compound, system, method, remark, result
a-InGaZnO (In:Ga:Zn = 4:1:1), "O atom (bonded to 4 In; to 5 In without the defect; 2.81 Å from the defect) at an O vacancy (charge +2; the missing O was bonded to 3 In and 2 Zn; nearest metals In at 2.3 Å, Zn at 2.5 Å, In at 2.5 Å, Zn at 2.5 Å and In at 2.6 Å)", r2SCAN, such values missed their lab check; a learned potential made the glass; includes a lasting rearrangement of the glass, oxygen-17 quadrupolar coupling C_Q 1.76 MHz; EFG tensor asymmetry 0.24
a-In-Zn-O (cation ratio In:Zn = 5:1), "O atom (bonded to 3 In at 2.05 to 2.06 Å), defect-free, quenched sample 5", HSE06 on r2SCAN geometries, such values missed their lab check; a learned potential made the glass, oxygen-17 quadrupolar coupling C_Q 5.60 MHz
amorphous form of Ga₂O₃, "O atom (bonded to 3 Ga; 2.75 Å from the defect) at an O vacancy (charge 0; the missing O was bonded to 3 Ga; nearest metals Ga at 1.4 Å, Ga at 1.7 Å, Ga at 2.5 Å, Ga at 3.3 Å and Ga at 3.4 Å)", r2SCAN, such values missed their lab check; a learned potential made the glass, oxygen-17 quadrupolar coupling C_Q 5.40 MHz; EFG tensor asymmetry 0.51
a-In-Zn-O (cation ratio In:Zn = 1:2), "O atom (bonded to 1 In and 2 Zn; to 1 In and 3 Zn without the defect; 1.48 Å from the defect) at interstitial H (charge +1; as a hydroxyl; nearest metals Zn at 2.3 Å, Zn at 2.4 Å, Zn at 2.5 Å, In at 2.6 Å and Zn at 2.7 Å)", HSE06 on r2SCAN geometries, such values missed their lab check; a learned potential made the glass; includes a lasting rearrangement of the glass, oxygen-17 quadrupolar coupling C_Q 3.01 MHz
amorphous Ga-Zn oxide (Ga:Zn = 1:1), "O atom (bonded to 1 Ga and 2 Zn at 1.82 to 1.95 Å) (the 2nd highest in coupling of 3 such), defect-free, quenched sample 5", r2SCAN, such values missed their lab check; a learned potential made the glass, oxygen-17 quadrupolar coupling C_Q 4.46 MHz; EFG tensor asymmetry 0.54
a-InGaZnO (In:Ga:Zn = 1:4:1), "O atom (bonded to 1 In and 2 Ga; 2.00 Å from the defect) at an O vacancy (charge +2; the missing O was bonded to 3 Ga; nearest metals Ga at 1.7 Å, Ga at 2.3 Å, Ga at 2.3 Å, Ga at 3.4 Å and Ga at 3.6 Å)", HSE06 on r2SCAN geometries, such values missed their lab check; a learned potential made the glass, oxygen-17 quadrupolar coupling C_Q 6.63 MHz
a-InGaZnO (In:Ga:Zn = 3:1:1), "O atom (bonded to 4 In; 2.66 Å from the defect) at an O vacancy holding two H (charge 0; as two H on metals; the missing O was bonded to 4 In; nearest metals In at 2.1 Å, In at 2.2 Å, In at 2.4 Å, In at 2.6 Å and In at 3.8 Å)", r2SCAN, such values missed their lab check; a learned potential made the glass; the structure isn't a minimum in HSE06, oxygen-17 quadrupolar coupling C_Q 3.58 MHz; EFG tensor asymmetry 0.79
a-InGaZnO (In:Ga:Zn = 1:2:1), "O atom (bonded to 2 In, 1 Ga and 1 Zn; to 2 In and 1 Ga without the defect; 2.66 Å from the defect) at interstitial H (charge -1; as H on metal; nearest metals Zn at 1.7 Å, Ga at 1.9 Å, Zn at 2.4 Å, Ga at 2.5 Å and In at 3.4 Å)", r2SCAN, such values missed their lab check; a learned potential made the glass; usually not the lowest form at this charge, oxygen-17 quadrupolar coupling C_Q 4.31 MHz; EFG tensor asymmetry 0.55
a-In-Ga-O (cation ratio In:Ga = 1:5), "O atom (bonded to 1 In and 2 Ga; 2.96 Å from the defect) at an O vacancy (charge +2; the missing O was bonded to 1 In and 2 Ga; nearest metals Ga at 1.7 Å, Ga at 2.3 Å, In at 2.5 Å, Ga at 3.0 Å and Ga at 3.2 Å)", HSE06 on r2SCAN geometries, such values missed their lab check; a learned potential made the glass, oxygen-17 quadrupolar coupling C_Q 6.06 MHz
a-In-Zn-O (cation ratio In:Zn = 2:1), "O atom (bonded to 4 In; 2.66 Å from the defect) at an O vacancy holding one H (charge +1; as H on metal; the missing O was bonded to 3 In; nearest metals In at 2.1 Å, In at 2.2 Å, In at 2.5 Å, Zn at 3.1 Å and Zn at 3.1 Å)", LAK on r2SCAN geometries, such values missed their lab check; a learned potential made the glass, oxygen-17 quadrupolar coupling C_Q 1.22 MHz
a-In-Ga-O (cation ratio In:Ga = 1:2), "O atom (bonded to 1 In and 2 Ga; 3.11 Å from the defect) at an O vacancy (charge 0; the missing O was bonded to 1 In and 2 Ga; nearest metals In at 1.7 Å, Ga at 1.8 Å, Ga at 2.8 Å, Ga at 3.1 Å and In at 3.3 Å)", LAK on r2SCAN geometries, such values missed their lab check; a learned potential made the glass; includes a lasting rearrangement of the glass, oxygen-17 quadrupolar coupling C_Q 4.69 MHz
a-InGaZnO (In:Ga:Zn = 1:3:6), "O atom (bonded to 1 Ga and 2 Zn at 1.78 to 2.31 Å), defect-free, quenched sample 6", HSE06 on r2SCAN geometries, "such values missed their lab check; a learned potential made the glass; the sign means little, as η is near 1", oxygen-17 quadrupolar coupling C_Q 4.52 MHz
a-InGaZnO (In:Ga:Zn = 1:3:2), "O atom (neighbours Ga at 1.78 Å (which has 4 O), Ga at 1.83 Å (4 O), Zn at 2.05 Å (4 O); 2.4 Å from the defect) at interstitial H (charge -1; as H on metal; nearest metals Zn at 1.7 Å, Zn at 1.7 Å, Ga at 2.6 Å, Ga at 3.0 Å and Zn at 3.6 Å)", LAK on r2SCAN geometries, such values missed their lab check; a learned potential made the glass; usually not the lowest form at this charge, oxygen-17 quadrupolar coupling C_Q 4.37 MHz; EFG tensor asymmetry 0.86
a-In-Zn-O (cation ratio In:Zn = 1:3), "O atom (bonded to 1 In and 3 Zn at 1.93 to 2.19 Å), defect-free, quenched sample 6", r2SCAN, such values missed their lab check; a learned potential made the glass, oxygen-17 quadrupolar coupling C_Q 2.93 MHz; EFG tensor asymmetry 0.57
a-In-Ga-O (cation ratio In:Ga = 2:1), "O atom (bonded to 3 In and 1 Ga; 3.51 Å from the defect) at interstitial H (charge -1; as H on metal; nearest metals Ga at 1.6 Å, In at 2.3 Å, In at 2.9 Å, In at 3.5 Å and In at 3.6 Å)", r2SCAN, "such values missed their lab check; a learned potential made the glass; usually not the lowest form at this charge; includes a lasting rearrangement of the glass; the sign means little, as η is near 1", oxygen-17 quadrupolar coupling C_Q -2.63 MHz; EFG tensor asymmetry 0.91
amorphous InGaZnO4 of low density (5.53 g/cm³), "O atom (bonded to 1 Ga and 3 Zn; 3.34 Å from the defect) at an O vacancy with one H 3.2 Å away (charge -1; as H on metal; the missing O was bonded to 3 In and 1 Ga; the metals nearest to the vacant site are Zn at 1.4 Å, In at 1.8 Å, In at 2.3 Å, Ga at 3.0 Å and Ga at 3.5 Å)", r2SCAN, "such values missed their lab check; a learned potential made the glass; metals trap two of the electrons, and in HSE06 such forms are almost never as stable as charge +1; includes a lasting rearrangement of the glass", oxygen-17 quadrupolar coupling C_Q 2.86 MHz; EFG tensor asymmetry 0.57